crystal & space group & system & method & remark & result \\
\hline
Fe₂CoMn₂Ni & P4mm, #99 & with the lattice vectors of Fe₂CoPt₂Ni & r²SCAN & - & density of electronic states g(E) within roughly 0.2 eV on either side of the Fermi level 0.620 states/eV per atom; electron spin polarization in an energy window around E_F -53.62 %; maximum atom-resolved spin moment 3.700 μ_B \\
MgAgIn & F4̄3m, #216 & - & r²SCAN & - & incompressibility 59 GPa \\
Ag5BiF8 & C2/m & - & AM05 & doubtful: it includes the strain energy of another functional's geometry & heat of formation -1.20 eV atom⁻¹ \\
La₃YBi₄ & Cmmm, #65 & - & HSE & - & Debye temperature Θ_D from the average sound velocity 200.2 K \\
Ga5P3Sb2 & Imm2 & - & r²SCAN+D3(BJ)-ATM & doubtful: it includes the strain energy of another functional's geometry & heat of formation -0.35 eV atom⁻¹ \\
Li₄AgCl₅ & R3̄m, #166 & - & GGA-PBEsol & - & directional harmonic mean hole mass ⟨1/m_h*⟩⁻¹ 2.551 m₀; Voigt–Reuss–Hill shear modulus 16.34 GPa; Hill Young's modulus E_H 42.74 GPa; elastic stiffness constant C11 58.73 GPa; elastic stiffness constant C12 22.65 GPa \\
BN & F4̄3m, #216 & +2.4% equibiaxial strain in (110), other strain components zero & GGA-PBEsol & - & strain energy per atom 20.73 meV per atom; average in-plane stress (tensile positive) 22.66 GPa \\
RbAuICl & R3m, #160 & - & WC & - & atomic volume 50.2 Å³ per atom \\
GaGe2Sb & I-42d & at 3 GPa & MACE-MPA-0 (machine-learned potential) & - & atomic volume 25.3 Å³ per atom \\
Pt₃RhCu₂Al₆ & I4mm, #107 & - & GGA-PBEsol & without LO-TO splitting & maximum zone-center phonon frequency (no LO-TO splitting) 342 1/cm \\
Zr₂GaS₄ & P2/m, #10 & - & MACE-MPA-0 (machine-learned potential) & - & incompressibility 27 GPa \\
K2CdThTeS3 & Pm & - & r²SCAN & - & mean separation ⟨d⟩ between tellurium and its 3 closest neighbors 3.012 Å; mean separation ⟨d⟩ between sulfur and its 3 closest neighbors 2.828 Å \\
AgYAl₄ & Immm, #71 & with the lattice vectors of MgYAl₄ & SG4 & - & density of electronic states g(E) within roughly 0.2 eV on either side of the Fermi level 0.435 states/eV per atom \\
Cd7ZnTe8 & P3m1 & - & GGA-PBEsol & - & elastic stiffness constant C13 28.06 GPa; elastic stiffness constant C33 74.31 GPa; elastic stiffness constant C44 12.06 GPa; VRH Poisson's ratio 0.346; polycrystalline longitudinal sound velocity 3.235 km s⁻¹; transverse elastic wave velocity in the polycrystal 1.569 km s⁻¹ \\
Ga₄AlP₄Sb & Imm2, #44 & (001) biaxial strain, ε = -1% & HSE & - & lowest zone-centre optic mode frequency (negative when imaginary) 67.85 1/cm \\
NaTlS₂ & R3m, #160 & - & PET-MAD-S 1.6 (machine-learned potential) & - & heat of formation -0.69 eV atom⁻¹ \\
PdNi₂InSb & P3m1, #156 & under an applied pressure of 5 GPa & GGA-PBEsol & - & atomic volume 15.6 Å³ per atom \\
In4AlAs4Sb & R3m & - & GGA-PBEsol & - & atomic volume 28.4 Å³ per atom \\
TiRuV₂N₄ & P3m1, #156 & - & BEEF-vdW & - & density of electronic states g(E) within roughly 0.2 eV on either side of the Fermi level 0.546 states/eV per atom \\
AgZnAsO₄ & I4̄, #82 & - & mBJ & - & effective mass of electrons 0.48 m₀ \\
NbNi3 & Fmmm & - & HSE & - & calculated bandgap energy 0.00 eV \\
Mg₃MoAs₄ & Pmn2₁, #31 & - & r²SCAN & - & atomic volume 26.0 Å³ per atom \\
TiZn₂Si & P4/mmm, #123 & - & GGA-PBEsol & - & lowest zone-centre optic mode frequency (negative when imaginary) 156.7 1/cm; ab-plane electron-phonon resistivity at room temperature 6.904 micro-ohm cm; 300 K lattice-scattering resistivity along c 11.32 micro-ohm cm; electron-phonon coupling strength λ 0.167; mean free path of electrons at room temperature 18.23 nm \\
Ag2PtF6 & R-3 & +0.75% shear strain between [1-100] and [0001] & GGA-PBEsol & - & static ε_r 7.3 \\